Simulation summary

Formula	Symmetry	System	Method	Remark	Result	measured
Mo3B2	P4/mbm	-	LDA	doubtful: it includes the strain energy of another functional's geometry	heat of formation -0.41 eV per atom	-
rhombohedral AgGaO₆Sn₂	R3	neutral Ga_Ag, 40-atom supercell, referenced to the pure elements	PBE	-	formation energy -1.47 eV	-
orthorhombic LaOS(1 1 0) surface	Cmce	10.7 Å thick film	r2SCAN	-	VBM depth below vacuum 3.81 eV	-
rhombohedral AlBiGaSb	R3m	Ge_Sb, 1 in every 7 substituted	MACE-MPA-0+D3(BJ) (machine-learned potential)	-	substitution energy 0.56 eV	-
CdCl₂	-	neutral V_Cd in a sheet, with +0.8% equibiaxial in-plane strain applied to a 36-atom cell	HSEsol	-	VBM depth below vacuum 8.78 eV	-
orthorhombic ordered Hf₀.₅Zr₀.₅O₂(1 0 0) surface	Pmmn	7.1 Å thick film	r2SCAN	-	calculated bandgap 4.02 eV	-
In3GaGeTe5	C2	Bi substituting for Te (site 5 of 5), 1 in 15	PBEsol	-	substitution energy 0.63 eV	-
trigonal SSeSn	P3m1	neutral V_S (site 4 of 4), 36-atom supercell, referenced to the pure elements	vdW-DF	doubtful: it includes the strain energy of another functional's geometry	formation energy 1.14 eV	-
orthorhombic Al₄TaTi(0 1 0) surface	Amm2	3.9 Å thick film	LDA	-	⟨d_NN⟩ 2.704 Å; geometric slab thickness excluding atomic radii 2.093 Å; minimum distance between any two atoms 2.606 Å	-
face-centered cubic Pt	-	neutral V_Pt, 27-atom supercell, referenced to the pure elements	optB86b-vdW	doubtful: it includes the strain energy of another functional's geometry	formation energy 0.84 eV	Pt (Fm-3m): vacancy formation energy 34.3 kcal/mol
trigonal Se₈Sn₃Ti	P-3m1	Sb_Sn (site 2 of 2), 1 in every 9 substituted	PBE+D3(BJ)	-	substitution energy 0.74 eV	-
monoclinic AlAs₂Ga₂Sb	C2	-	PBEsol	-	mean separation ⟨d⟩ between antimony and its 4 closest neighbors 2.618 Å	-
tetragonal ordered In₀.₆Ga₀.₄	I4/mmm	-	PBE	-	lowest Γ-point phonon frequency excluding acoustic modes (imaginary reported as negative) 31.06 cm-1	-
orthorhombic Sb₂Te₃	Pnma	two-dimensional structure, layer count 2	PBE+D3(BJ)	doubtful	electron effective mass 0.16 m0	-
rhombohedral MgO₂Pt(11-20) surface	R-3m	7.4 Å thick film	PBE	-	mean density of states in a window of roughly ±0.2 eV centred on E_F 0.917 states/eV per atom	-
Sn2Ge4TeSe5	P1	-	PBEsol	-	mean separation ⟨d⟩ between selenium and its 6 closest neighbors 2.888 Å	-